Calculated properties

Task: estimate the r2SCAN+rVV10 result for TiCl4(ads) on bare α-phase MoO3(010) (coverage 0.77 per nm², intact).
Answer: shortest nonbonded distance from Ti of the adsorbed species to O of the substrate surface 3.08 Å and maximum adsorption-induced Ti–Cl bond length change 0.010 Å